First-principles data

Compound	Symmetry	System	Method	Remark	Result	experiment
SrHfTe6	-	two-dimensional (2D) nanosheet	DFT-PBEsol	-	cell length a 4.289 Å; average nearest-neighbour interatomic distance 3.051 Å; thickness t measured between outermost atomic centres 9.126 Å; minimum distance from Te to its nearest neighbors 2.910 Å; distance from tellurium to the furthest atom in its first coordination sphere 3.792 Å	-
Lu2Co17B3	R-3m	-	DFT-PBE	-	cell length a 8.528 Å; c lattice constant 12.25 Å	-
B2 HgMn	-	-	DFT-PBEsol	-	cell length a 3.233 Å; density 12.55 g/cc; average nearest-neighbour interatomic distance 2.800 Å; minimum distance from Mn to its nearest neighbors 2.800 Å; distance from manganese to the furthest atom in its first coordination sphere 2.800 Å	a = 3.314 Å (CsCl type, powder, 291 K, X-ray diffraction)
Sn3SSe5	P3m1	-	rev-vdW-DF2	-	cell length a 3.836 Å; c lattice constant 18.16 Å; density 5.619 g/cc; average nearest-neighbour interatomic distance 2.716 Å	-
BiPN2F2	-	two-dimensional (2D) nanosheet	DFT-PBEsol	doubtful	cell length a 5.021 Å; b 5.982 Å	-
In2Ga2PAs3	Pm	-	DFT-PBEsol	-	cell length a 6.759 Å; b 4.085 Å; c lattice constant 7.119 Å; density 5.278 g/cc; average nearest-neighbour interatomic distance 2.466 Å; interaxial angle β in the conventional cell 90.09 °	-
Y2Sc4InN7	Cm	-	DFT (LDA)	-	cell length a 14.14 Å; b 3.243 Å; c lattice constant 7.928 Å; density 5.636 g/cc; average nearest-neighbour interatomic distance 2.234 Å; interaxial angle β in the conventional cell 112.4 °	-
CdFeTe2	P-4m2	ε_biax = +2% in the (001) plane	DFT-PBE	-	cell length a 4.554 Å; c lattice constant 6.129 Å; density 5.532 g/cc; average nearest-neighbour interatomic distance 2.691 Å; minimum distance from Te to its nearest neighbors 2.631 Å; distance from tellurium to the furthest atom in its first coordination sphere 2.870 Å	-
EuFe4Sn2	Pnnm	-	PBE+U	-	cell length a 7.452 Å; b 8.328 Å; c lattice constant 4.179 Å	-
Au2PdIn	P4/mmm	ε_biax = -2% in the (001) plane	DFT-PBEsol	-	cell length a 3.991 Å; c lattice constant 4.255 Å; density 15.07 g/cc; average nearest-neighbour interatomic distance 2.822 Å; minimum distance from In to its nearest neighbors 2.822 Å; distance from indium to the furthest atom in its first coordination sphere 2.917 Å	-
Ti3C2F	P-4m2	-	DFT-PBEsol	-	cell length a 2.902 Å; c lattice constant 8.015 Å; density 4.591 g/cc; average nearest-neighbour interatomic distance 2.167 Å; minimum distance from C to its nearest neighbors 2.135 Å; distance from carbon to the furthest atom in its first coordination sphere 2.194 Å	-
ErFe6Co6B6	R-3m	-	DFT-PBE	-	cell length a 9.402 Å; c lattice constant 7.395 Å	-
Co3Pt2Cu3	P4mm	ε_biax = -3% in the (001) plane	DFT-PBEsol	-	cell length a 3.536 Å; c lattice constant 7.535 Å; density 13.36 g/cc; average nearest-neighbour interatomic distance 2.481 Å; minimum distance from Co to its nearest neighbors 2.448 Å; distance from cobalt to the furthest atom in its first coordination sphere 2.685 Å	-
NiAg2In	P3m1	at p = 4 GPa	DFT-PBEsol	-	cell length a 2.922 Å; c lattice constant 8.591 Å; density 10.17 g/cc; average nearest-neighbour interatomic distance 2.654 Å; minimum distance from Ag to its nearest neighbors 2.619 Å; distance from silver to the furthest atom in its first coordination sphere 2.922 Å	-
HfSiC2	R3m	uniaxial [1-100] strain of +1.5%	DFT-PBE	-	cell length a 3.344 Å; c lattice constant 16.74 Å; density 7.151 g/cc; average nearest-neighbour interatomic distance 1.977 Å; minimum distance from Hf to its nearest neighbors 2.110 Å; distance from hafnium to the furthest atom in its first coordination sphere 2.222 Å	-
thiospinel CuV2S4	-	at p = 4.5 GPa	DFT-PBEsol	-	cell length a 9.530 Å; density 4.508 g/cc; average nearest-neighbour interatomic distance 2.197 Å; minimum distance from V to its nearest neighbors 2.339 Å; distance from vanadium to the furthest atom in its first coordination sphere 2.339 Å; relative volume change -6.275 %	CuV2S4 (spinel, Fd-3m) at ambient pressure: a = 9.824 Å, density 4.12 g/cm³ (X-ray density)